Crystal, Symmetry, Method, Remark, Highest-frequency Γ mode without LO–TO splitting [cm-1]
Pd4Cu3Sn2, C2/m, PET-OMat-S (machine-learned potential), without LO-TO splitting, 192
Tl2Pt3SeS, "R3m, No. 160", GGA-PBEsol, without LO-TO splitting, 344
Ba-Mg-Cu compound Ba6MgCu, "I4/mmm, No. 139", HSE, without LO-TO splitting, 158
Cu-In-Sn compound Cu3In2Sn3, "R-3m, No. 166", HISS, doubtful: it relaxed to a cell whose proportions differ from the given one's by over 8%; without LO-TO splitting, 221
CsLaSeTe, R3m, SevenNet-0 (machine-learned potential), without LO-TO splitting, 132
Al3InBP5, "Cm, No. 8", MACE-MPA-0 (machine-learned potential), without LO-TO splitting, 500
SnCu2SeS2, "Cc, No. 9", PET-OMAD-S (machine-learned potential), without LO-TO splitting, 328
ruthenium palladium cobalt silicide (RuPd4CoSi3), "Amm2, No. 38", MACE-MPA-0 (machine-learned potential), without LO-TO splitting, 375
barium molybdenum selenide (BaMoSe4), "I4_1/a, No. 88", GGA-PBEsol, without LO-TO splitting, 353
SnSi4CGe4, I-4m2, MACE-MPA-0 (machine-learned potential), without LO-TO splitting, 490
silver bismuth disulfide (AgBiS2), "P4mm, No. 99", PBEsol+D3(BJ), doubtful: it relaxed to a cell whose proportions differ from the given one's by over 8%; without LO-TO splitting, 218
Ti-Fe compound Ti5Fe3, "Cmmm, No. 65", r²SCAN, without LO-TO splitting, 339
strontium zirconium gold antimonide (Sr2ZrAu3Sb4), "P-4m2, No. 115", MACE-MPA-0 (machine-learned potential), without LO-TO splitting, 169
V3Mn3Ge2, Pmm2, MACE-MPA-0 (machine-learned potential), without LO-TO splitting, 253
L10 PdMn, "P4/mmm, No. 123", PET-OMat-S (machine-learned potential), not the ground state; without LO-TO splitting, 203
Ta-Cr-Zn compound Ta2CrZn, "P4/mmm, No. 123", MACE-MPA-0 (machine-learned potential), without LO-TO splitting, 164